Simulation summary

According to B3LYP-D4/C-PCM, hydrolytic Nb–N bond scission by H2O in aqueous solution (oxidised niobium nitride surface modelled as a NbO(OH)2-NHNbO(OH)2 cluster) (3 further explicit waters, in pure water, hydrolysis) (remark: this method missed its lab check; the metal has fewer neighbors than in many solids, so may react far more easily than its film; the metal may hold too few waters; ωB97M-V's barriers on metals are below measured ones; forms with a further bridge, which can be much lower, were left out) has a G(top) − G(bottom) at 25 °C for the two points that set the ωB97M-V barrier of 22.6 kJ/mol. According to B3LYP-D4/C-PCM, the aqueous cleavage of the In-N bond of InCl2(H2O)-NHIn(OH)2(H2O) (a cluster model of InN) by acid hydrolysis with H3O⁺ (3 further explicit waters, etchant at 1 mol/L, hydrolysis) (remark: this method missed its lab check; the metal has fewer neighbors than in many solids, so may react far more easily than its film; the metal may hold too few waters; ωB97M-V's barriers on metals are below measured ones; forms with a further bridge, which can be much lower, were left out) has a G(top) − G(bottom) at 25 °C for the two points that set the ωB97M-V barrier of 68.6 kJ/mol. According to B3LYP-D4/C-PCM, H3PO4 attack on an Al(OH)2(H2O)-PH2 cluster representing AlP with Al–P bond rupture in aqueous medium (3 further explicit waters, etchant at 1 mol/L, a path on which the metal first binds the new group) (remark: this method missed its lab check; the metal has fewer neighbors than in many solids, so may react far more easily than its film; the metal may hold too few waters; ωB97M-V's barriers on metals are below measured ones) has a G(top) − G(bottom) at 25 °C for the two points that set the ωB97M-V barrier of 33.9 kJ/mol. According to B3LYP-D4/C-PCM, aqueous Si-O hydrolysis of low-k OSG (cluster model Si(CH3)3-OH) (3 further explicit waters, in pure water, direct path with no adduct) (remark: this method missed its lab check) has a G(top) − G(bottom) at 25 °C for the two points that set the ωB97M-V barrier of 157.3 kJ/mol. According to B3LYP-D4/C-PCM, the aqueous cleavage of the Si-O bond of Si(OH)3-OSO2OH (a cluster model of SiO2 in sulfuric acid) by H3PO4 with H3O⁺ (3 further explicit waters, etchant at 1 mol/L, its parts already together, associative path) (remark: this method missed its lab check) has a G(top) − G(bottom) at 25 °C for the two points that set the ωB97M-V barrier of 51.4 kJ/mol. According to B3LYP-D4/C-PCM, the scission of the Si-N bond of Si(NHSiH3)(OH)2-NHSiH3 (a Si3N4 model cluster) by HF2⁻ in aqueous solution (3 further explicit waters, etchant at 1 mol/L, associative path) (remark: this method missed its lab check; ωB97M-V's Si-N barriers are far below those from measured etch rates) has a G(top) − G(bottom) at 25 °C for the two points that set the ωB97M-V barrier of 68.0 kJ/mol. At the B3LYP-D4/C-PCM level, Si-Si bond cleavage in Si(SiH3)F2-SiH3 (a cluster model of silicon) by OH⁻ in aqueous solution (no further explicit waters, etchant at 1 mol/L, associative path) (remark: this method missed its lab check; with so few waters the barrier may be far off) shows a G(top) − G(bottom) at 25 °C for the two points that set the ωB97M-V barrier of 45.4 kJ/mol. According to B3LYP-D4/C-PCM, Zr–O bond rupture upon OH⁻ attack on the Zr-silicate model compound ZrF3-OSi(OH)3 in aqueous media (3 further explicit waters, etchant at 1 mol/L, hydrolysis) (remark: this method missed its lab check; the metal has fewer neighbors than in many solids, so may react far more easily than its film; the metal may hold too few waters; ωB97M-V's barriers on metals are below measured ones; forms with a further bridge, which can be much lower, were left out) has a G(top) − G(bottom) at 25 °C for the two points that set the ωB97M-V barrier of 51.0 kJ/mol.